compound & space group & case & theory & remark & result & expt. \\
\hline
copper mercury gallium sulfide CuHg$_{2}$GaS$_{4}$ & I$\bar{4}$, no. 82 & - & r²SCAN & - & volume 22 Å³/atom & - \\
calcium cadmium zinc telluride CaCd$_{2}$Zn$_{2}$Te$_{5}$ & R3m, no. 160 & uniaxial [0001] strain of +0.75% & r²SCAN & - & volume 34 Å³/atom & - \\
cadmium mercury zinc selenide CdHgZn$_{2}$Se$_{4}$ & R3m, no. 160 & - & PBEsol & doubtful & mean lattice thermal conductivity at 300 K 1.519 W/(m K); lattice thermal conductivity across the c axis at 300 K 1.913 W/(m K); lattice thermal conductivity along the c axis at 300 K 0.733 W/(m K); mean lattice thermal conductivity at 300 K with a single isotope of each element 1.545 W/(m K) & - \\
Hf$_{6}$NiAl$_{2}$ intermetallic & P$\bar{6}$2m, no. 189 & - & PET-OMat-S (machine-learned potential) & - & lowest optical phonon at the zone centre (negative if imaginary) 83.19 cm⁻¹ & - \\
hafnium vanadium phosphide HfV$_{3}$P$_{2}$ & I4mm, no. 107 & (110)-plane biaxial strain: +1.5% & HSE06 & - & lowest optical phonon at the zone centre (negative if imaginary) 101.3 cm⁻¹ & - \\
W$_{2}$SiC & Imm2, no. 44 & - & LDA & doubtful: it includes the strain energy of another functional's geometry & energy of formation 0.2 eV/atom & - \\
lithium zinc phosphide & P6$_{3}$mc, no. 186 & - & LAK & doubtful: it includes the strain energy of another functional's geometry & energy of formation -0.6 eV/atom & - \\
lithium magnesium thallium oxide LiMgTlO$_{3}$ & Imm2, no. 44 & - & MVS & - & hole mass (harmonic mean over directions) 1.840 m_e & - \\
MgZnSSe & Cc, no. 9 & - & PBEsol & - & highest zone-centre vibration of the computed cell 341.9 cm⁻¹; energy of mixing from Mg2SSe and Zn2SSe in the I-42d structure 10.39 meV/atom & - \\
In2Se & Cmcm & - & r²SCAN+SOC & - & volume 27 Å³/atom & - \\
yttrium ruthenium phosphide YRu$_{2}$P$_{2}$ & I4/mmm, no. 139 & - & r²SCAN & - & lattice constant a 4.032 Å; lattice constant c 9.567 Å; density 7.537 g/cm³; mean distance to the nearest neighbour 2.490 Å; shortest distance from P to its first shell of neighbours 2.339 Å; longest distance from P to its first shell of neighbours 2.413 Å & - \\
zinc-blende boron monoarsenide & - & uniaxial [001] strain of +3% & GFN1-xTB (tight binding) & - & calculated band gap 1.1 eV & unstrained BAs (zincblende, F-43m): band gap 1.82 eV \\